DFT results

[rev-vdW-DF2] Mo_Co defect 0.1 Å beneath the Co/Si-terminated (100) surface of CoSi (remark: this method missed its lab check on pure metals; the clean slab may be magnetic): substitution energy of Mo for Co relative to solid Mo and ferromagnetic bulk Co = 1.30 eV
[rev-vdW-DF2] Ti_Al defect 2.5 Å beneath the Al/Sc-terminated (111) surface of Al3Sc (remark: this method missed its lab check on pure metals): substitution energy of Ti for Al relative to bulk Ti and bulk Al = 0.78 eV, segregation energy E_seg with respect to the same type of site at a depth of 4.9 Å (negative if this site is favoured) = -0.08 eV